monoclinic zirconium dioxide [P21/c], complex of carbon replacing oxygen and tantalum replacing zirconium, charge -1, on the O site with 4 Zr at 2.15 to 2.27 Å, atom: O with 2 Zr at 2.03 to 2.05 Å and 1 Ta at 2.24 Å, 2.2 Å from the defect by PBEsol ΔSCF on r²SCAN geometries (remark: such values missed their lab check) → O 1s core-level shift relative to the same site in the perfect crystal -0.25 eV, O 1s core-level binding energy shift relative to the average over O sites in the perfect crystal -0.47 eV
a-HfO2 on monolayer WS2, O atom (bonded to 3 Hf at 2.01 to 2.17 Å; 2.5 Å from the defect's centre; 4.1 Å into the amorphous HfO2 from the interface) at an O vacancy (charge 0; 3.2 Å into the amorphous HfO2 from the interface) in a stack by r²SCAN ΔSCF on HSE06+D3(BJ) geometries (remark: atoms' shifts narrowly missed their lab check; one small model of the interface) → O 1s binding energy shift with respect to the same atom without the defect 0.06 eV